First-principles data

Within r2SCAN with spin–orbit coupling, intermetallic Y₃MnAu₅ [R3̄] is found to have a magnetic anisotropy constant of 0.44 MJ/m³ and a magnetic anisotropy energy of 0.52 meV per magnetic atom. Within r2SCAN with spin–orbit coupling, TlBa₂Cr₂F₁₁ (thallium barium chromium fluoride) [I4/mmm] is found to have a magnetic anisotropy constant of -0.033 MJ/m³ and a magnetic anisotropy energy of -0.027 meV per magnetic atom. Within r2SCAN with spin–orbit coupling, EuMg2OsH8 [P-3m1] is found to have a magnetic anisotropy constant of -0.90 MJ/m³ and a magnetic anisotropy energy of -0.68 meV per magnetic atom. Within r2SCAN with spin–orbit coupling, Mn₄Rh₈Ga₃Ge (manganese rhodium gallium germanide) [R3̄m] is found to have a magnetic anisotropy constant of 0.030 MJ/m³ and a magnetic anisotropy energy of 0.010 meV per magnetic atom.